ScHfRuIn (P4mm); RPA@r²SCAN; formation enthalpy -0.5 eV per atom
V₄ZnC₂As (P6̄m2, #187); DFT (r2SCAN); formation enthalpy -0.5 eV per atom